Computed values

With r²SCAN ΔSCF on r²SCAN+rVV10 geometries, we obtain for a surface Ru atom (bonded to 6 Al and 4 Ru, and to Cl of the adsorbate; 0.1 Å above the adsorbate-free surface's top heavy atom; one of 2 alike) beside reacted AlCl3 (split into AlCl2 (on Ru) and Cl (on Al and Ru)) on RuAl(110) (clean surface) (coverage 1.00 per nm²) (remark: its lab check passed, but had no case like this; its calibration, in a metal, may not carry over; other products may be lower) a core-level Ru 3d5/2 binding energy (from the Fermi level, calibrated to one measured line) of 278.62 eV.
Calculations on the reaction MoHCp(CO)3* → MoHCp(CO)2* + CO* on Mo(110) with optB88-vdW//rev-vdW-DF2 (remark: the same calculation in rev-vdW-DF2 missed its lab check; it probably has a faster way to split) yield an activation barrier from the adsorbed reactant of 0.02 eV and an energy of the transition state relative to the gas-phase reactant of -5.22 eV.
Calculations on the reaction O-HfI3* + H2O → O-HfI2(OH)* + HI (co-reactant's ligand exchange; following O-H* + HfI4 → O-HfI3* + HI; the grafted Hf is bonded to one O and one OH of the surface) on α-cristobalite SiO2(101) with 4.9 single silanols per nm² (1.63 nm² cell) with transition-state theory on r²SCAN+rVV10 (remark: this method missed its lab check on barriers; the products lie above the transition state) yield a log10 of the rate of crossing the barrier in s⁻¹ (from the gas at 1 Torr, per free site, 300 °C) of 4.2, a log10 of the rate of crossing the barrier in s⁻¹ (from the gas at 1 Torr, per free site, 400 °C) of 4.0, a log10 of the rate constant of crossing the barrier in s⁻¹ (from the adsorbed state, 100 °C) of 1.3, a log10 of the rate constant of crossing the barrier in s⁻¹ (from the adsorbed state, 200 °C) of 3.8, a log10 of the rate constant of crossing the barrier in s⁻¹ (from the adsorbed state, 300 °C) of 5.4 and a log10 of the rate constant of crossing the barrier in s⁻¹ (from the adsorbed state, 400 °C) of 6.6.
With DD-r²SCAN, we obtain for a Hg-for-Si substitution (Hg_{Si}) in beta-Si3N4 (net spin 2 μB at charge 0 and 1 μB at charge -1) a transition level above valence band (0/-1) of 1.42 eV and a transition level below conduction band (0/-1) of 5.53 eV.
Calculations on an ordered alloy with Fe on 1 of 8 Al sites in AlN (P63mc) (wurtzite structure, neutral Al7FeN8 cell of symmetry P3m1, in tension along [0001], other stresses relaxed) with HSE06 on r²SCAN geometries (remark: on a coarse k-mesh that may miss the band edges) yield a band gap (from the highest filled to the lowest empty level, so zero if the guest adds carriers, at r2SCAN's highest stress) of 2.81 eV.
Calculations on the reaction Si-Si + H2O → Si-OH + H-Si of one molecule with one Si-Si bond in hydrogenated amorphous silicon carbide (SiC:H) with 42% H (modelled as Si40C44H60) (at one 2.41 Å bond picked as typical, with the attacked Si bonded to 3 C and 1 Si, and the leaving Si to 3 C and 1 Si at angles of 100°, 104° and 118° to the bond) with PBE0-D3(BJ) on r²SCAN+rVV10 geometries (remark: the same calculation in r2SCAN+rVV10 missed its lab check on reaction energies; the glass is a bond-switching model) yield a reaction energy (from the free gas and the empty glass, negative if favourable) of -0.15 eV.
With rev-vdW-DF2//r²SCAN+rVV10, we obtain for the reaction SiH2Cl2(g) → SiHCl2* + H* (dissociative adsorption) at the two atoms of one dimer (bare Si and bare Si) on otherwise bromine-terminated Si(001) 2x1 surface (2.36 nm² cell) (remark: not checked against measurements) an adsorption energy before reaction (negative if bound) of -0.64 eV and a reaction energy (from the separated reactants to the product) of -1.99 eV.
Calculations on an O atom (bonded to 2 Ga and 1 Zn; 3.89 Å from the defect) at an O vacancy holding two H (charge 0; as two H on metals; the missing O was bonded to 2 In, 1 Ga and 1 Zn; nearest metals Ga at 1.8 Å, In at 2.2 Å, In at 2.3 Å, Zn at 2.3 Å and In at 3.6 Å) in a-InGaZnO4 obtained at a quenching rate of 270 K ps⁻¹ with r2SCAN (remark: not checked against measurements; a learned potential made the glass; with the core hole its sign may differ) yield an initial-state O 1s binding-energy shift (relative to its element's mean in the defect-free film) of 0.15 eV and an initial-state O 1s binding-energy shift (relative to the same atom without the defect) of -0.04 eV.
With LAK on r²SCAN geometries, we obtain for an O atom (bonded to 1 In and 2 Ga; 2.96 Å from the defect) at interstitial H (charge -1; as H on metal; nearest metals In at 1.8 Å, Zn at 2.0 Å, In at 2.8 Å, Ga at 2.9 Å and Zn at 3.2 Å) in amorphous In-Ga-Zn oxide (In:Ga:Zn = 1:3:2) (remark: such values missed their lab check; a learned potential made the glass; usually not the lowest form at this charge) a quadrupole coupling C_Q of ¹⁷O of 4.75 MHz.
Calculations on the reaction AlEt3 → AlEt2* + Et* (AlEt3 = triethylaluminium) on bare Cu(111) (0.88 nm² cell, gas at 10 Pa) with transition-state theory on optB88-vdW//r²SCAN+rVV10 (remark: r2SCAN+rVV10 missed its lab check on sticking probabilities; crowded by its periodic images; the product can fall back, so it assumes a further step that takes 1 s) yield a log10 of the net rate per site in s⁻¹, ignoring competing reactions (150 °C) of -1.3, a log10 of the net rate per site in s⁻¹, ignoring competing reactions (250 °C) of -3.6, a log10 of the net rate per site in s⁻¹, ignoring competing reactions (350 °C) of -5.1 and a log10 of the net rate per site in s⁻¹, ignoring competing reactions (450 °C) of -6.2.
Calculations on atomic S adsorbed on bare cubic TaN(100), distorted (coverage 0.65 per nm²) with vdW-DF2 (remark: the thin slab distorts; the surface is metastable, as it has a lower form) yield a shortest bond from adsorbate S to surface Ta of 2.20 Å.
With PBEsol ΔSCF on r²SCAN+rVV10 geometries, we obtain for a Hf atom (in C6H18HfN3; bonded to 3 N, and to 2 Ge of the surface) of the adsorbed product of the step Hf(NMe2)4 → Hf(NMe2)3* + NMe2* on bare Ge(100) p(2×2) surface with tilted dimers (coverage 0.78 per nm²) (remark: its lab check passed, but had no case like this; its calibration, in a metal, may not carry over; the product may have lower forms; less sure, as electrons probably drifted into a level that the hole pulls down; less sure for a transition metal in a compound) a core-level Hf 4f7/2 binding energy (from the vacuum level of the adsorbate-free surface, calibrated to one measured line) of 20.37 eV.